Calculated properties

## Ag$_{2}$LaMg, (110) thin film, about 10 Å thick (on the ordered crystal's own axes), with Pb for the outermost La
PBEsol results
WF: 3.8 eV

## rhombohedral AgAu (space group R$\bar{3}$m), (10$\bar{1}$0) surface plane, 5.1 Å film
PBEsol results
WF: 4.8 eV

## orthorhombic ordered Sn$_{0.5}$Ge$_{0.5}$Se (space group Pmn2$_{1}$), neutral selenium monovacancy (next to 3 Ge), 32-atom cell
rVV10 results
mean radial shift ⟨Δr⟩ of the defect's first neighbours (negative if inward): -0.431 angstrom
largest atomic shift in the host crystal: 0.517 angstrom

## orthorhombic CoFe$_{2}$Ni (space group Pmmm)
EAM (force field) results
V/N: 11 Å3/atom

## monoclinic ordered Sn$_{0.375}$Ge$_{0.625}$S$_{0.375}$Se$_{0.625}$ (space group Pm), atomically thin sheet, 2 layers
HSE06@PBE results
calculated VBM–CBM gap: 1.1 eV

## CdI2-type PtSe$_{2}$, atomically thin sheet, 1 layer
r2SCAN results
electron affinity: 4.4 eV

## triclinic ordered Sb$_{2}$Se$_{1.5}$Te$_{1.5}$ (space group P$\bar{1}$), neutral antimony monovacancy (site 2 of 2), 30-atom cell
PBEsol results
mean radial shift ⟨Δr⟩ of the defect's first neighbours (negative if inward): 0.073 angstrom
largest atomic shift in the host crystal: 0.428 angstrom

## monoclinic ordered In$_{0.5}$Ga$_{0.25}$Al$_{0.25}$As$_{0.75}$P$_{0.25}$ (space group Cm), (010) surface plane, 6.2 Å film
PBE0@PBE results
calculated smallest direct gap: 1.914 eV

## Li2TaNbS6 (space group R3), neutral Li vacancy (site 1 of 2), 30-atom cell
HSEsol results
remark: doubtful
calculated widest band gap in the vicinity of the Fermi level: 1.306 eV
total magnetic moment per cell: 0.000 Bohr magnetons
highest spin moment of any atom: 0.073 Bohr magnetons

## orthorhombic ordered Mg$_{0.25}$Cd$_{0.5}$Zn$_{0.25}$O (space group Amm2)
PBEsol results
V/N: 15 Å3/atom

## orthorhombic NbO$_{5}$Ta (space group Immm)
PBE results
cell parameter a: 3.861 angstrom
unit-cell edge length b: 7.767 angstrom
c: 13.16 angstrom

## triclinic Al$_{3}$As$_{2}$Ga$_{2}$InP$_{4}$ (space group P1), neutral aluminum monovacancy (site 3 of 3), 36-atom cell, from the pure elements
r2SCAN+D4 results
remark: doubtful: it includes the strain energy of another functional's geometry
formation enthalpy: 5.0 eV

## Ba2CuHgS4 (space group P4/mmm), neutral Hg-on-S antisite (5-fold site), 32-atom cell
r2SCAN results
mean radial shift ⟨Δr⟩ of the defect's first neighbours (negative if inward): -0.034 angstrom
largest atomic shift in the host crystal: 1.610 angstrom

## cubic CdCsI$_{3}$ (space group Pm$\bar{3}$m)
LDA results
V/N: 40 Å3/atom

## As$_{2}$HfNi$_{4}$, (001) thin film, about 8 Å thick (on the ordered crystal's own axes)
PBEsol results
WF: 4.7 eV

## Ge3Si3N8 (space group Imm2), Sb substituting for Ge (6-fold site), 1 in 6
r2SCAN results
remark: doubtful: two programs disagree under PBEsol
substitution energy: 4.0 eV